When the hexagonal LiSrP(10-11) surface (space group P6₃/mmc, #194) (top layer a half layer of Sr, then Li) is calculated with r2SCAN, the empty surface states below conduction bottom is 0.46 eV and the tensile surface stress averaged over directions is 1.0 N/m.